crystal & space group & case & functional & remark & principal ⁷³Ge hyperfine value (smallest in size) [MHz] & principal ⁷³Ge hyperfine value (middle in size) [MHz] & principal ⁷³Ge hyperfine value (largest in size) [MHz] \\
\hline
diamond-cubic Ge & Fd$\bar{3}$m, No. 227 & vacancy paired with H at an interstitial site, at the measured lattice, charge 0, spin 1/2, about Cs symmetry, nucleus: Ge with 4 Ge at 2.45 Å, 4.14 Å from the atom with the most spin & HSE06 & probably depends on the cell's size; sensitive to the k-mesh; rough, as it's sensitive to the k-mesh; the isotropic part lacks core polarization & -4.34 & -4.48 & -10.7 \\
rutile GeO$_2$ & - & Y at the Ge position, charge +1, spin 1, about C2v symmetry, nucleus: Ge with 6 O at 1.83 to 1.98 Å, 1.98 Å from the atom with the most spin, mean of 2 alike & HSE06 & the isotropic part lacks core polarization & 3.38 & 3.54 & 3.74 \\